## hafnon (HfSiO$_4$), P-vacancy pair (PSi–VO), charge -3, C1 symmetry, local vibrational mode: the only one, mainly a stretch of O-P, in a phonon gap
RPBE at r2SCAN's lattice results
remark: its lab check passed, but had no case like this; may lie within the host's longitudinal optical band
harmonic vibrational wavenumber: 695 1/cm

## bare anatase (101) face of TiO$_2$, loss peak (mostly the Mo-O stretch of O bonded to Mo) in the infrared difference spectrum (after less before, reacting groups only, field normal to the surface, 20 cm-1 line width) of the step MoO2Cl* → MoO2* + Cl* (earlier: MoO2Cl2 dissociates at its bond to Cl), A$_{cell}$ = 1.2 nm²
r2SCAN+rVV10 results
remark: such values missed their lab check in r2SCAN+rVV10; the product may have lower forms
ω$_{harm}$: 1050 1/cm

## (2×2)-O/Ru(0001), 0.25 ML in hcp hollow sites, band of the umbrella of CH3 bonded to C (one mode per cell) at the reacting site after the step Pt(MeCp)Me3 → Pt(MeCp)Me2* + Me*, A$_{cell}$ = 1.0 nm²
r2SCAN+rVV10 results
remark: such values missed their lab check in r2SCAN+rVV10; the product may have lower forms
ω$_{harm}$: 1395 1/cm

## cubic Y$_2$O$_3$, Ge-H pair ($\mathrm{Ge_{Y}}$–$\mathrm{H_{i}}$), charge 0, C1 symmetry, local vibrational mode: the 2nd highest of 3, a bend or wag of H across its bond to O
RPBE at r2SCAN's lattice results
harmonic vibrational wavenumber: 849 1/cm

## hydroxyl-terminated monoclinic HfO$_2$($\bar{1}$11) with 2.3 terminal and 2.3 bridged OH per nm², band of the C-C stretch of CH bonded to two C and Ru (the lower in wavenumber of 2 such; one mode per cell) at the reacting site after the step O-H* + RuCp2 → O-Ru(C5H5)* + CpH, A$_{cell}$ = 1.3 nm²
PBEsol results
remark: such values missed their lab check in r2SCAN+rVV10; the product may have lower forms
ω$_{harm}$: 1108 1/cm

## β-Si$_3$N$_4$(0001) (NH$_2$: 6.0 nm⁻², NH: 6.0 nm⁻²), band of the symmetric Si-N stretch of NH bonded to two Si (mixed with the symmetric Si-O stretch of O bonded to C and Si; one mode per cell) at the reacting site after the step N-H* + SiPh(OMe)3 → N-SiPh(OMe)2* + MeOH, A$_{cell}$ = 1.5 nm²
rev-vdW-DF2 results
remark: such values missed their lab check in r2SCAN+rVV10; the product may have lower forms
ω$_{harm}$: 772 1/cm

## (101)-oriented alpha-cristobalite SiO$_2$ with 4.9 Q3 Si-OH surface sites per nm², band of the bend of CH bonded to two C and Hf (the 2nd highest in wavenumber of 5 such; 2 modes per cell) at the reacting site after the step O-Hf(C5H5)2Cl* + H2O → O-Hf(C5H5)2(OH)* + HCl (earlier: HfCp2Cl2 binds at O-H and loses Cl as HCl), A$_{cell}$ = 1.6 nm²
PBEsol results
remark: such values missed their lab check in r2SCAN+rVV10; another conformer than in r2SCAN+rVV10; the product may have lower forms
mean harmonic wavenumber weighted by IR intensity: 1236 1/cm

## 4H-SiC, Be-on-C substitution (BeC), 4H polytype, charge -1, C1 but nearly C3v symmetry, local vibrational mode: the only one, in a phonon gap
RPBE at r2SCAN's lattice results
remark: its lab check passed, but had no case like this
harmonic vibrational wavenumber: 654 1/cm

## otherwise chlorine-saturated 2×1 silicon (001) surface, band of the bend of SiH bonded to two Cl and Si (the higher in wavenumber of 2 such; one mode per cell) at the reacting site after the step SiHCl3(g) → SiHCl2* + Cl* (at the two atoms of one dimer (bare Si and bare Si)), A$_{cell}$ = 2.4 nm²
r2SCAN+rVV10 results
remark: the product may have lower forms
ω$_{harm}$: 795 1/cm

## zincite (ZnO), Al-Mg pair (AlZn–MgZn), charge +1, Cs symmetry, local vibrational mode: the 2nd highest of 9
r2SCAN results
remark: its lab check passed, but had no case like this
harmonic vibrational wavenumber: 695 1/cm

## amorphous InGaZnO$_4$ surface with 6.9 OH groups per nm², band of the wag of CH2 bonded to C and O (mixed with the umbrella of CH3 bonded to C; 3 modes per cell) at the reacting site after the step O-H* + Si(OEt)4 → O-Si(OEt)3* + EtOH, A$_{cell}$ = 1.2 nm²
r2SCAN+rVV10 results
remark: such values missed their lab check in r2SCAN+rVV10; one small patch, and a learned potential made the glass; the product may have lower forms
mean harmonic wavenumber weighted by IR intensity: 1401 1/cm
vibrational wavenumber in the harmonic approximation with hydrogen exchanged for deuterium: 1172 1/cm

## clean (111) surface of copper, band of the bend of CH bonded to two C and Ru (mixed with the C-C stretch of CH bonded to two C and Ru; the 4th highest in wavenumber of 6 such; 2 modes per cell) at the reacting site after the step RuCp2 → Ru(C5H5)* + C5H5*, A$_{cell}$ = 0.9 nm²
PBEsol results
remark: such values missed their lab check in r2SCAN+rVV10; the product may have lower forms
mean harmonic wavenumber weighted by IR intensity: 977 1/cm

## clean (111) surface of iridium, band of the antisymmetric deformation of CH3 bonded to N (the lower in wavenumber of 2 such; 2 modes per cell) at the reacting site before the step SiMe3* → SiMe2* + Me* (earlier: SiMe3(NMe2) dissociates at its bond to NMe2), A$_{cell}$ = 1.0 nm²
r2SCAN+rVV10 results
remark: such values missed their lab check in r2SCAN+rVV10
mean harmonic wavenumber weighted by IR intensity: 1401 1/cm
vibrational wavenumber in the harmonic approximation with hydrogen exchanged for deuterium: 1007 1/cm

## hydroxylated bixbyite In2O3(111), with 3.4 bridging OH per nm², band of the In-O stretch of OH bonded to Hf and In (mixed with the symmetric In-O stretch of OH bonded to three In; one mode per cell) at the reacting site after the step O-H* + HfCl4 → O-HfCl3* + HCl, 1.8 nm² cell
rev-vdW-DF2 results
remark: such values missed their lab check in r2SCAN+rVV10; noisy force constants; the product may have lower forms; less sure, as it couples to atoms that were held
ω$_{harm}$: 376 1/cm

## hydroxylated h-La$_2$O$_3$(0001) slab carrying 10.0 OH groups per nm², band of the bend of OH bonded to three La (the 2nd highest in wavenumber of 3 such; one mode per cell) at the reacting site before the step O-HfCl3* + H2O → O-HfCl2(OH)* + HCl (earlier: HfCl4 binds at O-H and loses Cl as HCl), A$_{cell}$ = 1.2 nm²
PBEsol results
remark: such values missed their lab check in r2SCAN+rVV10; one of several forms of this termination; less sure, as it couples to atoms that were held
ω$_{harm}$: 628 1/cm

## TiN(111), with a full layer of NH in the places of the next N, band of the antisymmetric Ti-N stretch of N bonded to Mo and three Ti (mixed with the antisymmetric Ti-N stretch of NH bonded to three Ti; Mo-Cl stretch of Cl bonded to Mo; one mode per cell) at the reacting site after the step N-H* + MoO2Cl2 → N-MoO2Cl* + HCl, 0.9 nm² cell
rev-vdW-DF2 results
remark: such values missed their lab check in r2SCAN+rVV10; an idealized termination; the product may have lower forms; less sure, as it couples to atoms that were held
ω$_{harm}$: 396 1/cm